Simulation summary

Formula, Case, Method, Remark, Result
"Al0.25Ga0.75N (10-10) surface, otherwise clean", "reaction H* + H* → H2(g) (recombinative desorption) at two bonded surface atoms (Ga-H and N-H), 1.29 nm² cell", transition-state theory on ωB97M-V//r2SCAN+rVV10, r2SCAN+rVV10 missed its lab check on barriers; one random arrangement of the alloy, log10 k (k in s⁻¹) at 700 °C 0.1; log10 k (k in s⁻¹) at 900 °C 2.4; log10 k (k in s⁻¹) at 1100 °C 4.0
otherwise clean Si0.5Ge0.5(001)-(2×1) coherently strained to Si (−2.0% strain), "reaction Cl* + H* → HCl(g) (recombinative desorption) at neighbouring atoms of two dimers in one row (Si-Cl and Ge-H), 2.36 nm² cell", transition-state theory on RPBE//r2SCAN+rVV10, r2SCAN+rVV10 missed its lab check on barriers; one random arrangement of the alloy; the products lie above the transition state; the saddle may be that of another motion, log10 k (k in s⁻¹) at 400 °C 2.2; log10 k (k in s⁻¹) at 600 °C 4.8; log10 k (k in s⁻¹) at 800 °C 6.5; log10 k (k in s⁻¹) at 1000 °C 7.6